At the GGA-PBEsol level, TiNbCo4 [R-3m] shows a theoretical band gap of 0.0 eV.

At the PBE+D3(BJ) level, NbSnS₄ (niobium tin sulfide) [#10] (-2.25% strain along the [010] axis, no transverse cell relaxation) (remark: doubtful) shows an E_strain of 4.132 meV per atom.

At the MACE-MPA-0 (machine-learned potential) level, In2GaAlS6 [P-6m2] shows a volume of 21 Å³/atom.

At the DFT-LDA level, fluorite-type CuAl₂ ((001) biaxial strain, ε = -2%) shows a near-Fermi-level density of states (DOS, window half-width ≈ 0.2 eV) of 0.275 states/eV per atom, a mean Fermi speed of 11.22 10⁵ m/s, an E_strain of 6.877 meV per atom and a mean in-plane normal stress in the tension-positive convention of -3.929 GPa.

According to SCAN, Sn₂HfSiO₈ [#12] has a directionally averaged hole effective mass (harmonic mean) of 1.693 m0.

According to r²SCAN, ordered Hf₀.₂₅Ti₀.₇₅O₂ [#111] has a mass density of 6.162 g/cm^3, an avg. NN distance rNN of 1.901 angstrom, a lattice parameter a of 4.845 angstrom, a lattice parameter c of 5.166 angstrom and an average distance from the Ti site to its 4 nearest neighbors of 1.896 angstrom.

According to GGA-PBE, AlGa₃InY₃N₈ [#6] (uniaxially strained by +1% along [001]) has an electron effective mass m* of 0.22 m0.

According to GGA-PBEsol, KY₂CuS₄ (potassium yttrium copper sulfide) [#63] ((001) biaxial strain, ε = +0.5%) has a longest center-to-vertex distance in the K coordination polyhedron of 3.199 angstrom and a lattice strain Δd/d0 of the (001) planes of -0.312 %.

According to PW91, GeBi₂Te₄ [#119] has a heat of formation of -0.1 eV per atom. In the lab, GeBi2Te4 (R-3m) shows a formation enthalpy of -149.8 kJ/mol (298 K, EMF).

According to r²SCAN, CoNiIn2 [P4/mmm] (+2% biaxial strain in the (100) plane) (remark: doubtful) has an E_strain of 5.820 meV per atom and a mean in-plane normal stress in the tension-positive convention of 3.138 GPa.

According to DFT-LDA, Ga3BP3Sb [Pmm2] has a heat of formation of -0.1 eV per atom.

According to rigid-ion Morse (force field), SnZn₂GeO₆ [#146] (uniaxially strained by +1% along [0001]) has a volume of 11 Å³/atom.

According to PBE+rVV10L, SnW₃SSe₇ [#156] has a theoretical band gap of 0.0 eV.

According to GGA-PBE, Laves phase Bi₂Rb (lattice parameters set to CsBi₂ values) (remark: doubtful: the k-mesh, or the interpolation on it, may be too coarse) has a near-Fermi-level density of states (DOS, window half-width ≈ 0.2 eV) of 0.670 states/eV per atom.

At the GGA-PBE level, TaWN₂ (tantalum tungsten nitride) [#164] shows a volume of 11 Å³/atom.

According to MS2, ordered In₀.₅Ga₀.₅P [#156] has a theoretical band gap of 1.0 eV. Experimentally, In0.5Ga0.5P (phase not stated) has a band gap of 1.86 eV (lattice-matched to GaAs; varies with ordering).